First-principles data

WRuIrRh (F222) was studied in hybrid DFT (HSE06), where its computed VBM–CBM gap equals 0.00 eV.
Within hybrid DFT (HSE06), Au<sub>2</sub>Cs<sub>3</sub>Br (Immm) is found to have a computed VBM–CBM gap of 3.15 eV.